First-principles data

Task: estimate the r2SCAN+rVV10 result for the reaction N-Ta(NMe2)4* + NH3 + NH3 → N-Ta(NH2)(NMe2)3* + HNMe2 + NH3 (co-reactant's ligand exchange; following N-H* + Ta(NMe2)5 → N-Ta(NMe2)4* + HNMe2; the grafted Ta is bonded to one NH of the surface) on β-Si3N4(0001) with 6.0 NH2 and 6.0 NH per nm² (1.50 nm² cell).
Answer: highest occupied orbital energy E_HOMO of the unreacted slab (vacuum level at zero) -4.37 eV, slab LUMO energy relative to vacuum before the reaction step -0.96 eV, ε_HOMO of the product slab relative to the vacuum level after removal of any volatile product -4.43 eV and post-reaction slab LUMO (vs. vacuum, any volatile product removed) -1.11 eV

Task: estimate the r2SCAN+rVV10 result for the etch step (*O)2SiF2 + HCl(g) → (*O)SiClF2 + *OH (HCl breaking the Si-O back bond; once the site has reacted with 2 HF) on α-quartz SiO₂(0001) with a bare, siloxane-reconstructed surface (in-plane cell area of 1.44 nm²) (remark: one edge is a state of the slab's back).
Answer: slab valence band maximum (VBM) including surface states, relative to vacuum, before reaction -8.85 eV and lowest unoccupied level of the slab relative to the vacuum level before reaction -2.51 eV